DFT results

Calculations on Al<sub>2</sub>NP (P3m1) with DFT (PBE) yield a unit cell dimension a of 3.486 Å, a length of lattice vector c of 5.798 Å, a ρ of 2.693 g/cm³ and a mean distance to the closest neighbouring atom of 2.036 Å.
With PET-MAD-S 1.6 (machine-learned potential), we obtain for Mg<sub>3</sub>SeTe<sub>2</sub> (Imm2) a bulk modulus B of 39 GPa.
Calculations on SrK<sub>4</sub>Se<sub>2</sub>F<sub>2</sub> (P4/mmm) with PBE+D3(BJ) yield a ρ of 2.253 g/cm³, a mean distance to the closest neighbouring atom of 2.759 Å, a unit cell dimension a of 4.695 Å, a length of lattice vector c of 14.71 Å and a ⟨d<sub>NN</sub>⟩ (K site, 2-fold coordination) of 2.509 Å.
Calculations on SnSi<sub>5</sub> (P-3m1) with DFT (PBE) yield a theoretical band gap of 0.00 eV.
Calculations on ordered Sc<sub>0.6</sub>Al<sub>0.4</sub>N (C2/m) (-4.5% biaxial strain parallel to (100)) with DFT (PBEsol) yield a unit cell dimension a of 10.19 Å, a lattice parameter b of 2.927 Å, a length of lattice vector c of 7.146 Å, a ρ of 4.535 g/cm³, a mean distance to the closest neighbouring atom of 2.065 Å and a distance from aluminum to the closest atom in its first coordination shell of 2.004 Å.
With DFT (PBE), we obtain for Ni<sub>2</sub>Pt<sub>2</sub>GeSi<sub>3</sub> (Pm) a formation energy of -0.53 eV per atom.
With optB88-vdW, we obtain for Ca3LaSi8 (P-4m2) a DOS within ~0.4 eV of E<sub>F</sub> of 0.300 states/eV per atom.
Calculations on zinc-blende HgSe (F-43m) (+0.75% biaxial strain in the (001) plane) with DFT (PBEsol) yield a min. optical phonon freq. at Γ (imag. as negative) of 122.3 cm⁻¹.
Calculations on Ag2InAlO4 (P1) with SevenNet-l3i5 (machine-learned potential) yield a modulus of rigidity (Hill average) of 38.94 GPa, a polycrystalline Young's modulus (Hill) of 105.9 GPa, a frequency of the highest optical mode at Γ in the computed cell of 628.6 cm⁻¹ and a relative energy vs. C2/m ordering of -5.868 meV per atom.
Calculations on ordered Sn<sub>0.5</sub>Ge<sub>0.25</sub>Si<sub>0.25</sub> (Pmm2) with DFT (PBE) (remark: doubtful: it includes the strain energy of another functional's geometry) yield a formation energy of 0.14 eV per atom.
Calculations on delta-MoN (P63mc) with vdW-DF (remark: doubtful: it includes the strain energy of another functional's geometry) yield a formation energy of -0.58 eV per atom. In experiments on MoN (phase not stated), the formation enthalpy is -17 kcal/mol.
With MACE-MPA-0 (machine-learned potential), we obtain for Ga3AlP4 (Cm) an average volume per atom of 20.9 Å3/atom.
With DFT (PBEsol), we obtain for Sn<sub>2</sub>GeTe<sub>3</sub> (P-3m1) (shear strain of +1.2% between the [1-100] and [0001] directions) a mean distance to the closest neighbouring atom of 3.034 Å, a distance from germanium to the closest atom in its first coordination shell of 2.963 Å and a d<sub>max</sub> from Ge to its first coordination shell of 2.985 Å.
With r2SCAN+rVV10, we obtain for ReAg2Cl6 (R-3) (remark: not the ground state) a magnetic moment per atom of 0.33 Bohr magnetons per atom.
With PET-OMat-S (machine-learned potential), we obtain for CuPt-ordered In<sub>0.5</sub>Ga<sub>0.5</sub>Sb (R3m) (-2% biaxial strain parallel to (0001)) an average volume per atom of 32.4 Å3/atom.
With RPBE, we obtain for Mg2CdPb (Pmm2) a theoretical band gap of 0.00 eV.